[r²SCAN] monoclinic RhLa2SrO6 [P2_1/c]: electron density-of-states effective mass = 7.9 mₑ, conduction band effective density of states Nc at 300 K = 5.6e+20 per cm³, energy of the next same-spin conduction band above the lowest conduction band = 0.00 eV, opposite-spin CB edge relative to the overall CB minimum = 1.87 eV, hole effective mass mp* = 2.7 mₑ, DOS effective mass m*_DOS (holes) = 1.6 mₑ
[r2SCAN+rVV10] tetragonal AuCs5I4 [I4/m]: electron density-of-states effective mass = 3.7 mₑ, conduction band effective density of states Nc at 300 K = 1.8e+20 per cm³, CB1–CB2 separation = 0.18 eV, hole effective mass mp* = 3.3 mₑ, DOS effective mass m*_DOS (holes) = 6.1 mₑ, VB effective density of states at 300 K = 3.8e+20 per cm³
[r2SCAN+rVV10] monoclinic Ga2HgCl8 [C2/m]: electron density-of-states effective mass = 0.93 mₑ, conduction band effective density of states Nc at 300 K = 2.2e+19 per cm³, CB1–CB2 separation = 1.67 eV, hole effective mass mp* = 9.4 mₑ, DOS effective mass m*_DOS (holes) = 12 mₑ, VB effective density of states at 300 K = 1e+21 per cm³
[r²SCAN] trigonal MnRbIO6 [P312]: electron density-of-states effective mass = 3.4 mₑ, conduction band effective density of states Nc at 300 K = 1.6e+20 per cm³, energy of the next same-spin conduction band above the lowest conduction band = 0.37 eV, DOS effective mass m*_DOS (holes) = 24 mₑ, VB effective density of states at 300 K = 2.9e+21 per cm³, separation of the two highest valence bands in the VBM spin channel = 0.19 eV
[r²SCAN] orthorhombic VCa7N6 [Pbcn]: electron density-of-states effective mass = 4.9 mₑ, conduction band effective density of states Nc at 300 K = 2.8e+20 per cm³, energy of the next same-spin conduction band above the lowest conduction band = 0.00 eV, hole effective mass mp* = 5.7 mₑ, DOS effective mass m*_DOS (holes) = 5.6 mₑ, VB effective density of states at 300 K = 3.3e+20 per cm³
[r²SCAN] YRuF6 [C2/m]: electron density-of-states effective mass = 10 mₑ, conduction band effective density of states Nc at 300 K = 8.4e+20 per cm³, energy of the next same-spin conduction band above the lowest conduction band = 0.04 eV, DOS effective mass m*_DOS (holes) = 26 mₑ, VB effective density of states at 300 K = 3.3e+21 per cm³, separation of the two highest valence bands in the VBM spin channel = 0.00 eV
[r²SCAN] AgSO4 [P-1]: electron density-of-states effective mass = 5.3 mₑ, conduction band effective density of states Nc at 300 K = 3.1e+20 per cm³, energy of the next same-spin conduction band above the lowest conduction band = 0.04 eV, hole effective mass mp* = 3.0 mₑ, DOS effective mass m*_DOS (holes) = 8.4 mₑ, VB effective density of states at 300 K = 6.1e+20 per cm³
[r2SCAN+rVV10] K5Se3 [I4/m]: electron density-of-states effective mass = 4.2 mₑ, conduction band effective density of states Nc at 300 K = 2.1e+20 per cm³, CB1–CB2 separation = 3.34 eV, hole effective mass mp* = 5.4 mₑ, DOS effective mass m*_DOS (holes) = 4.4 mₑ, VB effective density of states at 300 K = 2.3e+20 per cm³